Calculated properties

According to r2SCAN meta-GGA, the (01-12) surface plane of Sc2(CN2)3 in R-3c has an ionization energy of 6.62 eV.
According to r2SCAN meta-GGA, the (21-34) surface plane of Gd3InO6 in R-3 has an ionization energy of 4.67 eV.
According to r2SCAN+U, the (001) surface of AgFe(SeO4)2 in C2/m has an ionization energy of 6.29 eV.
According to r2SCAN meta-GGA, the (110) surface of Nd2Zr2O7 in Fd-3m (remark: 4f levels left out) has an ionization energy of 5.58 eV.
At the r2SCAN meta-GGA level, the (0001) surface plane of Cu3ScSe3 in R-3 shows an ionization energy of 5.54 eV.
According to r2SCAN meta-GGA, the (1 0 2) surface plane of MgGa2SiN4 in I-42m has an ionization energy of 5.28 eV.
According to r2SCAN meta-GGA, the (1 0 1) surface plane of Sr5Cu2O8 in I4/mmm has an ionization energy of 4.73 eV.
According to r2SCAN meta-GGA, the (1 0 -1) surface plane of LiBaBO3 in P21/c has an ionization energy of 4.47 eV.
According to r2SCAN meta-GGA, the (110) surface of CuAlTe2 in I-42d has an ionization energy of 5.16 eV.
At the r2SCAN meta-GGA level, the (0001) surface of Tl2BaTe2 in R-3m shows an ionization energy of 4.01 eV.
At the r2SCAN+rVV10 level, the (0 0 1) surface plane of LiOH in P4/nmm shows an ionization energy of 5.22 eV.
According to r2SCAN meta-GGA, the (01-1) surface of CaAgF5 in P-1 has an ionization energy of 7.86 eV.
At the r2SCAN+rVV10 level, the (1 1 0) surface plane of Cd4OS3 in Pmn21 shows an ionization energy of 6.56 eV.
According to r2SCAN+rVV10, the (0 0 1) surface plane of SnI2Cl2 in C2/c has an ionization energy of 7.09 eV.
At the r2SCAN meta-GGA level, the (1 0 0) surface plane of SnF3 in Fm-3m shows an ionization energy of 7.60 eV.
According to r2SCAN meta-GGA, the (3 1 0) surface plane of Bi2(SeO3)2(SeO4) in C2/c has an ionization energy of 6.77 eV.